DFT results

Task: estimate the GFN1-xTB (tight binding) result for B<sub>2</sub>PAs [No. 26] (+2.4% (001) biaxial strain).
Answer: volume 13.1 Å3/atom

Task: estimate the HSE06 result for Al<sub>5</sub>Ta [No. 8] (remark: doubtful: it includes the strain energy of another functional's geometry).
Answer: E<sub>f</sub> -0.15 eV/atom

Q: What does MACE-MPA-0 (machine-learned potential) give for PtRu<sub>7</sub> [No. 42]?
A: The E<sub>f</sub> is 0.02 eV/atom.

Q: What does PET-OMAD-S (machine-learned potential) give for Al<sub>4</sub>NbTaHf<sub>6</sub> [No. 12]?
A: The arithmetic mean of the Voigt and Reuss shear moduli is 52.48 GPa, the Young's modulus (Voigt–Reuss–Hill average) is 137.2 GPa, the highest zone-center phonon frequency of the computed cell is 307.2 cm-1, the formation energy referenced to the P-3m1 phases of Hf<sub>3</sub>NbAl<sub>2</sub> and Hf<sub>3</sub>TaAl<sub>2</sub> is -0.144 meV atom⁻¹, the Poisson's ratio (Hill) is 0.307 and the longitudinal sound velocity v<sub>l</sub> (polycrystalline) is 4.194 km s⁻¹.

Task: estimate the r2SCAN result for CuMnCr<sub>10</sub> [No. 12] (remark: doubtful).
Answer: theoretical energy gap 0.00 eV

Task: estimate the SevenNet-l3i5 (machine-learned potential) result for Cu<sub>4</sub>Sr<sub>3</sub>BaSb<sub>4</sub> [No. 12].
Answer: E<sub>f</sub> -0.71 eV/atom

Task: estimate the PET-OMAD-S (machine-learned potential) result for VZrCSi [No. 164].
Answer: lowest optical phonon frequency at Γ (imaginary shown as negative) 108.4 cm-1

Task: estimate the MACE-MPA-0 (machine-learned potential) result for Nb4Rh [R-3m].
Answer: volume 17.2 Å3/atom